Ba4SbI4Cl [Immm] / PBEsol0+SOC (remark: doubtful: the cell and its end members may not have kept one structure) / Ba$_{4}$SbI$_{5}$–Ba$_{4}$SbCl$_{5}$ mixing energy (C2/m endmembers as reference): 16.04 meV per atom